Computed values

1. MgAl2O4 spinel [Fd-3m]: derived from the RPA on the volume (on r2SCAN's orbitals) theoretical density from the RPA equilibrium volume 3.549 g/cm^3; vs observed: density = 3.58 g/cm³ (spinel)
2. AgMg₂AlTe₄ [I4̄2m, tetragonal]: r2SCAN+rVV10 compression modulus 43 GPa